First-principles data

- amorphous InGaZnO4 of low density (4.75 g/cm³), Ga atom (with a share of the trapped electrons; neighbours O at 1.89, 1.93 and 1.94 Å; nearest metal Zn at 2.82 Å; 1.9 Å from the defect) at an O vacancy (charge 0; the missing O was bonded to 2 In, 1 Ga and 1 Zn; nearest metals Zn at 1.8 Å, Ga at 1.9 Å, In at 2.6 Å, In at 2.6 Å and Ga at 3.3 Å): DFT-r2SCAN (remark: such values missed their lab check; a learned potential made the glass; the sign means little, as η is near 1) ⁷¹Ga QCC (C_Q) 12.3 MHz, electric field gradient asymmetry parameter 0.92